{"compound": "monoclinic strontium selenite (SrSeO3)", "space_group": "P21/m", "system": "N_O, site 2e at 0.83 0.25 0.89", "method": "r2SCAN with HSE06 band edges", "number of unpaired spins in charge state +1": 0.00, "number of unpaired spins in charge state 0": 1, "number of unpaired spins in charge state -1": 0.00}
{"compound": "(10-12)-oriented trigonal CaZn2As2 surface", "space_group": "P-3m1", "system": "As termination above Zn, from the bulk band edges", "method": "HSE06", "VBM depth below vacuum [eV]": 4.62}
{"compound": "zinc-blende GaSb", "space_group": "F-43m", "system": "Si on Sb's site next to a vacancy of Ga", "method": "HSE06", "remark": "Si_Sb–v_Ga can rearrange into a lower defect", "(−1/−2) double acceptor level above the valence band [eV]": 0.24, "(−1/−2) double acceptor level below the conduction band [eV]": 0.52, "(−2/−3) triple acceptor level above the valence band [eV]": 0.60, "(−2/−3) triple acceptor level below the conduction band [eV]": 0.15}
{"compound": "AuGa5Te8", "space_group": "C2", "system": "(100) surface, ending in half a plane of Te over Ga", "method": "r2SCAN+rVV10", "surface relaxation Δz of the outer Te atoms (relative to the slab center, outward positive) [angstrom]": -0.03}
{"compound": "cubic Y2O3", "space_group": "Ia-3", "system": "Ge on Y's site next to a vacancy of Y", "method": "HSE06", "remark": "Ge_Y–v_Y(-4) may not be converged", "magnetic moment (q = -4) [μB]": 0}
{"compound": "tetragonal tantalum(IV) oxide (TaO2)", "space_group": "I41/a", "system": "v_Ta[0], Ta-rich", "method": "r2SCAN", "formation energy before relaxation [eV]": 7.04}
{"compound": "SnP2O3Cl8", "space_group": "P-1", "system": "(010) surface, ending in Cl over Cl, Cl and Cl, from the bulk band edges", "method": "HSE06", "VBM depth below vacuum [eV]": 8.28}
{"compound": "orthorhombic perovskite YGaO3", "system": "Ga_Y", "method": "r2SCAN with HSE06 band edges", "remark": "further charges may be stable", "full width at half maximum of the emission band at room temperature for hole capture at charge -2 [eV]": 0.72}
{"compound": "(1 1 0)-oriented tetragonal Sc2CuAl surface", "space_group": "P4/mmm", "system": "Sc2CuAl termination above Sc2CuAl", "method": "r2SCAN", "specific surface energy [J/m2]": 1.41}
{"compound": "Zn2P2Se6", "space_group": "C2/m", "method": "r2SCAN+rVV10", "exfoliation energy (E_exf) [meV/Å²]": 16.7, "exfoliation energy [meV/atom]": 57, "exfoliation energy for a more favorable stacking order [meV/Å²]": 17.1, "single-layer ionization energy (IE) [eV]": 5.79}
{"compound": "Ca3Ti2O7", "space_group": "Cmc21", "system": "interstitial O", "method": "r2SCAN with HSE06 band edges", "full width at half maximum of the emission band at room temperature for hole capture at charge -2 [eV]": 0.66}
{"compound": "GaAl3O6", "space_group": "R-3", "system": "(0001) surface, ending in Ga over 3 O, from the bulk band edges", "method": "HSE06", "electron affinity χ [eV]": 0.34}
{"compound": "8H-zinc monosulfide", "system": "Fe_Zn, site 2b at 1/3 2/3 0.12", "method": "HSE06", "(+1/0) donor level above the valence band [eV]": 0.60, "(+1/0) donor level below the conduction band [eV]": 2.78, "(0/−1) acceptor level above the valence band [eV]": 3.25, "(0/−1) acceptor level below the conduction band [eV]": 0.14, "experiment": "ZnS (phase not stated): defect level above the valence band 1.75 eV (for Fe, single donor (0/+)), defect level above the valence band 2.01 eV (for Fe, donor (0/+), substitutional on cation site)"}
{"compound": "(1 3 0)-oriented orthorhombic Ca2YAu3 surface", "space_group": "Cmmm", "system": "Au termination above Au and Ca2Y", "method": "r2SCAN", "workfunction [eV]": 3.94}
{"compound": "rhombohedral boron trisulfide (B2S3)", "space_group": "R-3c", "method": "r2SCAN+rVV10", "exfoliation energy (E_exf) [meV/Å²]": 16.7, "exfoliation energy [meV/atom]": 86, "single-layer ionization energy (IE) [eV]": 6.60, "electron affinity (EA) of a single layer [eV]": 4.44, "layer thickness z_max − z_min from atomic coordinates [angstrom]": 0}
{"compound": "ZrSe5", "space_group": "Cmcm", "system": "(041) surface, ending in Se over half a plane of Se, Se, Zr, Se, Se, half a plane of Se, Se, Se, 2 Se and Se", "method": "r2SCAN+rVV10", "workfunction [eV]": 5.43}